PBE run on IrO2 (iridium oxide), (001) thin film, roughly 10 Å in thickness, outermost Ir sites occupied by Ge finished: work function = 5.9 eV
PBE run on Sn3CSi12 in I-4m2 finished: density of states within about 0.4 eV of the Fermi level = 0.191 states/eV per atom
PBEsol run on Ti3MoCN in Imm2, (010) surface, 8.4 Å film finished: density of states within about 0.2 eV of the Fermi level = 0.840 states/eV per atom
r2SCAN run on L10 NiPd in P4/mmm, (110) surface plane, 5.7-Å-thick slab finished: computed band gap = 0.0 eV
HSE06@PBE run on KI (potassium iodide) in Fm-3m, (001) surface plane, 7.0-Å-thick slab finished: ionization energy = 6.5 eV; vs experimental value: KI (Fm-3m): ionisation energy = 7.19 eV (photoelectric threshold)
revPBE run on Pt3NiSi4 in Pmc2_1 finished: computed band gap = 0.0 eV
PBEsol run on ordered Ga0.75Al0.25As in Pmm2, Ge_Al defect, sublattice concentration 1/4 (remark: doubtful) finished: substitution energy = 1.6 eV
r2SCAN run on Ti3WCN in Imm2, Mo_W defect, 20% Mo-doped finished: density of states within about 0.4 eV of the Fermi level = 0.467 states/eV per atom
r2SCAN run on C5Si in P3m1, V_C^{0} defect (site 1 of 5), +0.75% biaxial strain in the (0001) plane (cubic {111}), 54-atom supercell finished: computed widest gap near the Fermi level = 0.491 eV, computed gap between filled and empty levels = 0.491 eV
RPBE run on CdI2-type iron(II) bromide in P-3m1, 2D sheet, 1L finished: density of states within about 0.2 eV of the Fermi level = 0.857 states/eV per atom, spin polarisation near the Fermi level = -100 %, largest spin moment on one atom = 3.402 μB
LDA run on Sn4S3Se in Pm, sheet, 1 layer (remark: doubtful: it includes the strain energy of another functional's geometry) finished: formation energy = -0.4 eV/atom
HSEsol run on W2MoSi6 in C222, (001) surface, 6.6 Å film finished: work function = 4.4 eV
r2SCAN run on CdZn5S3Se3 in P3m1, Ga substituting for Zn (site 3 of 5), 5% Ga (remark: doubtful: the moment doesn't fit the electron count, so bands are partly filled on this k-mesh) finished: net spin moment of the cell = 0.779 μB, largest spin moment on one atom = 0.203 μB
r2SCAN run on CaGaGeH in P3m1, (11-20) surface, 10.4 Å film finished: distance between the film's outermost nuclei = 10.37 Å, shortest distance between two atoms = 1.634 Å
PBEsol run on GeSiN2O in Cm, neutral Ge vacancy, 30-atom cell finished: net spin moment of the cell = 4 μB
PBEsol run on AlCu in R-3m, (10-10) surface plane, 5.6-Å-thick slab finished: density of states within about 0.2 eV of the Fermi level = 0.372 states/eV per atom